Compound & Space group & Method & Theoretical onset above band gap [eV] & Onset of direct absorption at 10 per μm [eV] & Direct absorption at 589 nm [per μm] & Efficiency of an ideal solar cell 0.5 μm thick by direct absorption [%] \\
\hline
AgPbSbS3 & P21/c & r²SCAN shifted to the HSE06 gap & 0.27 & 2.45 & 0.61 & 18.3 \\
Rb$_{4}$Te$_{16}$Zr$_{3}$ & C2/c, no. 15 & r²SCAN+rVV10 shifted to the HSE06 gap & 0.10 & 1.93 & 19 & 28.7 \\